RPBE ΔSCF on r2SCAN+rVV10 geometries gives a Si atom (in Cl2HSi; bonded to H and 2 Cl, and to O of the surface) of reacted SiHCl3 (split into Cl2HSi (on O) and Cl (on Mo)) on Mo(110), with half a layer of O in threefold hollows (2×1) (coverage 0.89 per nm²) (remark: its lab check passed, but had no case like this; other products may be lower) a Si 2p3/2 core-electron binding energy (CEBE) from EF on a scale anchored to one measured line of 102.71 eV.
r2SCAN + a Boltzmann size-effect model predicts that Cu4MgY [No. 216] (orientation-averaged, single crystal, diffuse surface scattering (p = 0)) (remark: not checked against measurements; its bulk resistivity comes from a calculation that missed its lab check) has a square-wire resistivity at 295 K and 5 nm linewidth of 40.1 micro-ohm cm, a square-wire resistivity at 295 K and 10 nm linewidth of 26.4 micro-ohm cm, a square-wire resistivity at 295 K and 20 nm linewidth of 19.6 micro-ohm cm and a square-wire resistivity at 295 K and 50 nm linewidth of 15.6 micro-ohm cm.
RPBE on rescaled r2SCAN geometries predicts that a free-standing 0.47 nm diameter [001] nanowire of NiSi [Pnma] (8 atoms per repeat, as Ni4Si4, 300 K, current along the wire) (remark: not checked against measurements) has a ballistic Landauer conductance of 2.02 G₀, a conductance per unit cross-section in the ballistic limit of 0.888 ×10¹⁵ S/m², a ballistic conductance per unit area relative to bulk of 1.81, a σ/σ_bulk (same constant τ) of 1.25 and a percentage of ballistic conductance carried by majority-spin electrons of 50 %.
r2SCAN molecular dynamics gives a recoiling Ge atom in SiGe [No. 216] (single 22.6 eV recoil along [-0.2 -1 -0.57] in a 144-atom cell at 0 K, 4-fold Si coordination, launched 29° from the vector to a bonded neighbour, initial line of flight passing 1.2 Å from the Si atom 2.1 Å ahead) a PE at 5.69 fs, referenced to the perfect lattice of 1.40 eV, a PE at 8.73 fs, referenced to the perfect lattice of 3.28 eV, a PE at 11.95 fs, referenced to the perfect lattice of 5.30 eV, a PE at 17.38 fs, referenced to the perfect lattice of 5.93 eV, a PE at 26.29 fs, referenced to the perfect lattice of 6.16 eV and a PE at 40.17 fs, referenced to the perfect lattice of 9.13 eV.
PBEsol on HSE06 geometries gives an oxygen divacancy in hexagonal La2O3 (charge -2, spin 1, on the O site with 6 La at a mean 2.73 Å and the O site with 4 La at a mean 2.39 Å, about Cs symmetry, nucleus: La with 7 O at 2.32 to 2.74 Å, 6.64 Å from the atom with the most spin, mean of 2 alike) (remark: hardly checked against measurements for such a metal; the orbital term is left out, and may be large; the isotropic part lacks core polarization) a ¹³⁹La isotropic hyperfine coupling constant of 9.81 MHz and an anisotropic HF constant b of ¹³⁹La (defined by A∥ = a + 2b) of -0.19 MHz.
rev-vdW-DF2 on r2SCAN+rVV10 geometries gives the reaction B-O + HF → B-F + H-O of one molecule with one B-O bond in borosilicate glass (BSG) with 4 B atoms per 15 Si atoms (Si30B8O72 cell) (attack on B in one BO3 unit, breaking a representative 1.36 Å bond to the O that bridges 1 B and 1 Si at 125°) (remark: not checked against measurements; the glass is a bond-switching model) an E(pre-reaction complex) − E(empty glass) − E(free molecule) of -0.39 eV.
ωB97M-V//ωB97X-D3(BJ) predicts that gaseous ZrCl2I (name: dichloroiodozirconium) (remark: not checked against measurements; spin-contaminated; probably a little low, as the bonds to iodine come out too short) has an EA (vertical) of 1.38 eV.
rev-vdW-DF2 on r2SCAN+rVV10 geometries gives one Ru atom on substrate-free monolayer 1H-WSe2 with an isolated O_Se point defect in the top Se sublayer (remark: the same calculation in r2SCAN+rVV10 missed its lab check; a lower state that displaces an atom of the sheet isn't counted) an E_bind at the most favourable binding site, free-atom reference, positive when bound of 3.10 eV and a most favourable site energy, adatom on the perfect sheet taken as zero of -0.60 eV.